Calculated properties

Within r2SCAN+rVV10 shifted to the HSE06 gap, C₁₃H₁₃Cl₂CuN₃OS [P1̄] is found to have a calculated onset energy in excess of the band gap E_g of 0.03 eV, a photon energy hν at the 10 per micron onset of direct absorption of 4.50 eV, an α_dir(589 nm) of 0.00 per μm and a η_max of an ideal 0.5 μm thick solar cell (direct transitions only) of 8.6 %. Within r2SCAN+rVV10, C₄H₄CdN₆S₄ [C2/c] is found to have a Cd 4d orbital occupancy per atom of 10, a centre of gravity of the occupied Cd 4d states with respect to the top of the valence band of -7.77 eV, a C 2p orbital occupancy per atom of 2.1, a centre of gravity of the occupied C 2p states with respect to the top of the valence band of -6.04 eV, a N 2p orbital occupancy per atom of 3.7 and a centre of gravity of the occupied N 2p states with respect to the top of the valence band of -5.34 eV. Sc₂FeCo₃ [R3̄m] was studied in r2SCAN, where its ΔE_f equals -0.28 eV atom⁻¹. Within r2SCAN, LiCuNpO4 [Imma] is found to have a magnetic moment on the copper atom of -0.07 Bohr magnetons and a magnetic moment on the neptunium atom of 0.94 Bohr magnetons. Within r2SCAN, Sr₂Pd₆AlSi [C2/m] is found to have a first-neighbor distance r(Pd–Si) of 2.37 Å, a first-neighbor distance r(Pd–Al) of 2.50 Å and a first-neighbor distance r(Sr–Pd) of 3.14 Å. V₆FeGa [Pm3̄] was studied in r2SCAN, where its B_0 equals 174 GPa. V₄MnNi₁₅ [P4/mmm] was studied in r2SCAN, where its total magnetic moment per atom equals 0.37 Bohr magnetons per atom. NaH2SI [Pmma] was studied in r2SCAN + SOC, where its spin-splitting energy ΔE (VB) equals 0.00 meV, its linear-in-k valence-band spin-splitting parameter equals 0.00 eV Å, its conduction-band spin splitting equals 0.00 meV and its coefficient α of the linear-in-k spin splitting in the conduction band equals 0.00 eV Å. CrGa2Sb2 [Ibam] was studied in r2SCAN, where its Cr 3d orbital occupancy per atom equals 5.2, its chromium 3d band centre (filled states only, Fermi level at zero) equals -1.99 eV, its Ga 4s orbital occupancy per atom equals 1.3, its gallium 4s band centre (filled states only, Fermi level at zero) equals -6.31 eV, its Ga 4p orbital occupancy per atom equals 2.0 and its Sb 5s orbital occupancy per atom equals 1.5. Cs₂IrBrCl₅ [I4mm] was studied in r2SCAN+rVV10 shifted to the HSE06 gap, where its ordinary index n_o at 589 nm (E ⊥ c) equals 1.91 and its RI at 589 nm (along c) equals 2.10. TiRuSi [Pnma] was studied in r2SCAN, where its Re ε_r at 633 nm wavelength equals 10 and its dielectric loss factor ε″ at 633 nm wavelength equals 27. Within r2SCAN+rVV10 shifted to the HSE06 gap, C₁₂H₂₈Cs₂MgN₁₂O₂₂ [P1̄] is found to have a photon energy hν at the 1 per micron onset of direct absorption of 6.18 eV, a calculated onset energy in excess of the band gap E_g of 0.12 eV, a photon energy hν at the 10 per micron onset of direct absorption of 6.26 eV, an α_dir(589 nm) of 0.00 per μm and a η_max of an ideal 0.5 μm thick solar cell (direct transitions only) of 0.0 %. Within r2SCAN, Pt₁₂CuZn₃ [P4/mmm] is found to have a N(E_F) of 0.80 per eV per atom. Within r2SCAN, Sc₂Pt₄AlSi₃ [P4̄m2] is found to have an average volume per atom of 16.4 Å^3/atom. Within r2SCAN, Bi₁₂O₁₆F₅ [P1̄] is found to have a conduction-band density-of-states effective mass of 4.8 m_e, an electron effective density of states (Nc) at 300 K of 2.6e+20 per cm³, a separation between the lowest conduction band and the next one of the same spin of 0.03 eV, a separation between E_c↑ and E_c↓ of 1.58 eV, an effective mass (holes) of 21 m_e and a hole density-of-states effective mass of 6.7 m_e. Ni₂PtTe₆ [C2/m] was studied in r2SCAN+rVV10, where its ⟨V_Bader⟩(Ni) equals 12.7 Å³, its ⟨V_Bader⟩(Pt) equals 20.7 Å³ and its ⟨V_Bader⟩(Te) equals 27.5 Å³.